* BiTi2Zr2Sb (I4mm): HLE17 density of states within about 0.2 eV of the Fermi level 0.794 states/eV per atom
* AlCu2 (Cmcm), (001) facet, 8.5 Å thick film: mBEEF density of states within about 0.2 eV of the Fermi level 0.363 states/eV per atom
* CoAl5 (P-3m1): DFT-LDA density of states within about 0.2 eV of the Fermi level 0.444 states/eV per atom, spin polarisation near the Fermi level -18.43 %, largest spin moment on one atom 0.635 μB
* Zr4C2SbS (P-6m2): r2SCAN meta-GGA density of states within about 0.2 eV of the Fermi level 0.351 states/eV per atom
* In2AuBaSi (I4mm), (100) facet, 9.2 Å thick film: DFT (PBEsol) density of states within about 0.2 eV of the Fermi level 0.672 states/eV per atom
* Al2MnGe, thin (001)-oriented layer, ca. 8 Å thick, in the ordered crystal's own setting, outermost Al sites occupied by In: HSE06 hybrid DFT density of states within about 0.2 eV of the Fermi level 0.298 states/eV per atom, spin polarisation near the Fermi level -20.97 %, largest spin moment on one atom 3.555 μB
* Zr3Se, thin (110)-oriented layer, thickness of about 8 Å, with substitution of the outermost Zr by Sn: DFT (PBEsol) density of states within about 0.2 eV of the Fermi level 0.613 states/eV per atom
* AlY3 (Pm-3m): r2SCAN+SOC density of states within about 0.2 eV of the Fermi level 1.172 states/eV per atom, mean Fermi velocity 3.144 10⁵ m/s
* AlNiCo2 (I-4m2), (100) facet, 9.1 Å thick film: mBEEF density of states within about 0.2 eV of the Fermi level 0.640 states/eV per atom, spin polarisation near the Fermi level -42.24 %, largest spin moment on one atom 1.824 μB
* ordered Mg0.8Zn0.2Ag (P4/mmm), (110) facet, 4.6 Å thick film: HSE06 hybrid DFT density of states within about 0.2 eV of the Fermi level 0.411 states/eV per atom
* Ag4NiSc5 (P4/mmm), (110) facet, 4.6 Å thick film: HSE06 hybrid DFT density of states within about 0.2 eV of the Fermi level 0.762 states/eV per atom
* Sc2La2Ge2N (I4/mmm), (100) facet, 8.7 Å thick film: DFT (PBEsol) density of states within about 0.2 eV of the Fermi level 0.734 states/eV per atom
* Al2Zr3 (P42/mnm), (100) facet, 7.6 Å thick film: HSE06 hybrid DFT density of states within about 0.2 eV of the Fermi level 0.884 states/eV per atom
* Bi2AuPd3Sb6 (R-3), (0001) facet, 11.1 Å thick film: r2SCAN meta-GGA density of states within about 0.2 eV of the Fermi level 0.445 states/eV per atom
* ZnAuPdSc (F-43m), (110) facet, 11.3 Å thick film: HSE06 hybrid DFT (remark: doubtful: the k-mesh, or the interpolation on it, may be too coarse) density of states within about 0.2 eV of the Fermi level 0.474 states/eV per atom
* V2CSn MAX phase, (11-20) facet, 4.6 Å thick film: rev-vdW-DF2 density of states within about 0.2 eV of the Fermi level 0.953 states/eV per atom